| crystal | functional | remark | specific resistance [fΩ m²] | mean electron reflection probability [%] | Landauer conductance per area [×10¹⁵ S/m²] |
|---|---|---|---|---|---|
| symmetric tilt grain boundary in hcp Zr with tilt axis [11̄00] and grain boundary plane (224̄3) | r2SCAN + Landauer transport | this method missed its lab check; may depend on the cell's size | 2.51 | 55.8 | 0.2221 |